| Formula | Symmetry | Method | Energy of mixing from PtNi2CuRu4 and PtCo2CuRu4 in the P4mm structure [meV/atom] |
|---|---|---|---|
| tetragonal PtCoNiCuRu4 | I4mm | SevenNet-l3i5 (machine-learned potential) | 5.467 |